compound	symmetry	system	method	remark	result
CsCu3S2	P-3m1, no. 164	-4.5% strain along [1-100], no Poisson relaxation	WC	-	directional harmonic mean hole mass ⟨1/m_h*⟩⁻¹ 0.630 mₑ
MgSn2GeO4	Cm, no. 8	-	DFT-LDA	-	directional harmonic mean hole mass ⟨1/m_h*⟩⁻¹ 1.529 mₑ
CdMg3O4	P3m1	-	PW91	-	directional harmonic mean hole mass ⟨1/m_h*⟩⁻¹ 1.123 mₑ
LiBO2	P21/c, no. 14	under 2 GPa	PW91	doubtful	directional harmonic mean hole mass ⟨1/m_h*⟩⁻¹ 2.140 mₑ
Ga4Cl7	R-3m, no. 166	under 6 GPa	mBJ	-	directional harmonic mean hole mass ⟨1/m_h*⟩⁻¹ 2.140 mₑ
high quartz (SiO2)	-	ε_biax = +2.4% in the (10-10) plane	GGA-PBEsol	doubtful	directional harmonic mean hole mass ⟨1/m_h*⟩⁻¹ 2.590 mₑ
GeSSe	Pc, no. 7	-	GGA-PBEsol	-	directional harmonic mean hole mass ⟨1/m_h*⟩⁻¹ 0.500 mₑ; total energy with respect to the I212121-ordered phase 0.653 meV atom⁻¹
Mg2GeSnO6	R3	-	GGA-PBEsol	-	directional harmonic mean hole mass ⟨1/m_h*⟩⁻¹ 1.881 mₑ
Li2TaNbO6	R-3, no. 148	-	GGA-PBEsol	-	directional harmonic mean hole mass ⟨1/m_h*⟩⁻¹ 1.780 mₑ
GeSi2O6	C2, no. 5	uniaxially strained by -1% along [100]	GGA-PBEsol	doubtful	directional harmonic mean hole mass ⟨1/m_h*⟩⁻¹ 3.550 mₑ
KLaHf2O6	Amm2	-	GGA-PBE	-	directional harmonic mean hole mass ⟨1/m_h*⟩⁻¹ 1.348 mₑ
SnSi5C6	P31m	-	GFN1-xTB (tight binding)	-	directional harmonic mean hole mass ⟨1/m_h*⟩⁻¹ 1.059 mₑ
ZrTiI8	P2, no. 3	-	PBE+D3(BJ)	-	directional harmonic mean hole mass ⟨1/m_h*⟩⁻¹ 0.562 mₑ
SnGe2SiO8	Cmm2, no. 35	-	GGA-PBEsol	-	directional harmonic mean hole mass ⟨1/m_h*⟩⁻¹ 1.351 mₑ
In4Se3S	P3m1, no. 156	uniaxially strained by -1% along [1-100]	PBE+D3(BJ)	-	directional harmonic mean hole mass ⟨1/m_h*⟩⁻¹ 0.151 mₑ; strain energy per atom 0.614 meV atom⁻¹; uniaxial stress σ (positive in tension) -0.577 GPa
Ba2HfPbO6	P4/mmm, no. 123	-	r²SCAN	doubtful	directional harmonic mean hole mass ⟨1/m_h*⟩⁻¹ 0.582 mₑ
InGaAs2	Pmn21	on the lattice of InGaP2	LAK	-	directional harmonic mean hole mass ⟨1/m_h*⟩⁻¹ 0.188 mₑ
β-NaFeO2-type LiInSe2	-	ε_biax = -3% in the (010) plane	WC	-	directional harmonic mean hole mass ⟨1/m_h*⟩⁻¹ 0.430 mₑ; strain energy per atom 6.821 meV atom⁻¹; average in-plane stress (tensile positive) -1.285 GPa
BaCdOS	Cmcm, no. 63	-	r2SCAN+D3(BJ)-ATM	-	directional harmonic mean hole mass ⟨1/m_h*⟩⁻¹ 0.722 mₑ
Ba3SrNb2O9	P63/mmc	at 2 GPa	WC	-	directional harmonic mean hole mass ⟨1/m_h*⟩⁻¹ 2.215 mₑ
LiAlSn2P4	I-4	-	PBE+D3(BJ)	-	directional harmonic mean hole mass ⟨1/m_h*⟩⁻¹ 0.294 mₑ
GaAlO3	Cm, no. 8	ε_biax = +2.25% in the (001) plane	GGA-PBEsol	doubtful	directional harmonic mean hole mass ⟨1/m_h*⟩⁻¹ 5.284 mₑ
LaBi2FeO6	R3	at 5 GPa	LAK	doubtful	directional harmonic mean hole mass ⟨1/m_h*⟩⁻¹ 2.161 mₑ
InAl3Sb4	Pm, no. 6	under 0.5 GPa	GGA-PBEsol	-	directional harmonic mean hole mass ⟨1/m_h*⟩⁻¹ 0.160 mₑ
RbLiTaNbO6	R3, no. 146	at the lattice parameters of KLiTaNbO6	GGA-PBE	doubtful	directional harmonic mean hole mass ⟨1/m_h*⟩⁻¹ 1.927 mₑ
Sr2Cl2BrI	R3m	+3.6% biaxial strain in the (0001) plane, other dimensions held	GGA-PBEsol	-	directional harmonic mean hole mass ⟨1/m_h*⟩⁻¹ 1.758 mₑ; strain energy per atom 15.07 meV atom⁻¹; average in-plane stress (tensile positive) 1.842 GPa
CsKPb2I6	P4/mmm, no. 123	-	GGA-PBEsol	-	directional harmonic mean hole mass ⟨1/m_h*⟩⁻¹ 0.117 mₑ
PtSe2	-	sheet, +1% in-plane uniaxial strain perpendicular to the shortest lattice vector	GGA-PBEsol	doubtful	directional harmonic mean hole mass ⟨1/m_h*⟩⁻¹ 0.685 mₑ
Ca2TiSnO6	P4mm, no. 99	-	revPBE	doubtful	directional harmonic mean hole mass ⟨1/m_h*⟩⁻¹ 1.604 mₑ
Al2NP	P-6m2	-	DFT-LDA	-	directional harmonic mean hole mass ⟨1/m_h*⟩⁻¹ 1.244 mₑ
CsSr2AsI2	P-6m2, no. 187	-	rSCAN	-	directional harmonic mean hole mass ⟨1/m_h*⟩⁻¹ 0.964 mₑ
WMoO6	Pm, no. 6	ε_biax = -3% in the (001) plane	revPBE	-	directional harmonic mean hole mass ⟨1/m_h*⟩⁻¹ 1.663 mₑ